HSE06 predicts that VS (space group P2/c) has a calculated VBM–CBM gap of 2.38 eV.
HSE06 predicts that Ba5Bi2Te2 (space group R3, #146) has a calculated VBM–CBM gap of 1.53 eV.
HSE06 predicts that KAc3GeTe3 (space group P21/m, #11) has a calculated VBM–CBM gap of 0.46 eV.
r2SCANh predicts that Ca7PtGa16Se16S16 (space group P2, #3) has a calculated VBM–CBM gap of 2.63 eV.
DD-r2SCANH with spin-orbit coupling predicts that rubidium metatitanate (Rb2TiO3) (space group Cmce, #64) has a calculated VBM–CBM gap of 7.51 eV.
r2SCAN predicts that Zr3Cu3GeSi2 (space group Fmmm, #69) has a calculated VBM–CBM gap of 0.00 eV.
G0W0 with spin-orbit coupling gives Ca2MgCdAs2Te (space group R3m, #160) a calculated VBM–CBM gap of 1.87 eV.
HSE06 gives Cr22ReO68(PO4) (space group Pm, #6) a calculated VBM–CBM gap of 1.03 eV.
HSE06 predicts that LaCdB5O10 (space group P21/c, #14) has a calculated VBM–CBM gap of 6.48 eV.
r2SCAN predicts that TbBeP (space group P63/mmc) (remark: 4f levels left out) has a calculated VBM–CBM gap of 0.00 eV.
HSE06 predicts that NaLiCaZrF8 (space group C2) has a calculated VBM–CBM gap of 8.60 eV.
HSE06 gives BeAl2Ge2O8 (space group I41/acd) a calculated VBM–CBM gap of 5.61 eV.